First-principles data

Formula  Symmetry  Case  Method  Remark  Electron affinity (EA) [eV]
ScBr2I  C2/m  sheet, 1 layer  optPBE-vdW  -  4.28
Ca2MnI6  -  2D slab  DFT-HSE06  -  2.77
ordered PtS1.5Se0.5  P21/m, no. 11  2D slab, 1 layer  BEEF-vdW  -  4.74
Rb2NaRhF6(110)  Fm-3m, no. 225  12.0 Å film  DFT-PBEsol  -  3.44
MgAgInSe3(010)  Cm, no. 8  6.4 Å film  DFT-r2SCAN  -  4.07
NaLiZnO2(100)  C2/m, no. 12  5.3 Å film  SCAN+rVV10  -  1.75
In2AlAs2Sb(010)  Cm, no. 8  4.3 Å film  DFT-r2SCAN  -  3.56
In6PSb5(100)  C2, no. 5  20.4 Å film  DFT-HSE06  -  4.09
NaSbS2  -  (001) surface slab, about 11 Å thick, with Li for the outermost Na  HSEsol  -  4.43
Cd3O2Cl2(001)  P21/c, no. 14  11.9 Å film  DFT-HSE06  -  4.31
KHBr2(11-20)  P63/mmc, no. 194  10.2 Å film  r2SCAN+rVV10  -  1.57
Cd2ZnSe3  -  (110) surface slab, about 8 Å thick ({21-30} on the underlying hexagonal axes), with Te for the outermost Se  DFT-r2SCAN  -  3.81
K2CdSiTe4(100)  I-42m, no. 121  4.2 Å film  DFT (LDA)  -  3.56
NaICl2(11-20)  P63/mmc, no. 194  10.9 Å film  DFT-HSE06  -  3.88
WSTe  R3m, no. 160  2D slab, 1 layer  r2SCAN+rVV10+SOC  doubtful  4.59
NaH3O2  Pbca  sheet, 1 layer  r2SCAN+D3(BJ)-ATM  -  0.93
MgYCuP2(11-20)  P3m1, no. 156  8.0 Å film  r2SCAN+D3(BJ)  -  3.02
Pb3S2I2  -  (110) surface slab, about 12 Å thick (on the ordered crystal's own axes)  HSEsol  -  3.52
ordered PtSe1.8Te0.2  Cm, no. 8  2D slab, 2 layers  DFT (LDA)  doubtful  4.95
KRhSe2(10-10)  P-3m1, no. 164  6.6 Å film  optB88-vdW  -  4.08
In3AlAs4  P3m1  (11-20) surface, 10.5 Å film  optPBE-vdW  -  4.31
ZrSnPtS6  Cm  sheet, 2 layers  HSE03  -  4.99
Si(010)  P21/m, no. 11  7.7 Å film, hydrogen-capped  DFT-PBEsol  -  3.17
ScAgSe2(10-10)  P-3m1, no. 164  13.4 Å film  DFT-PBEsol  -  4.68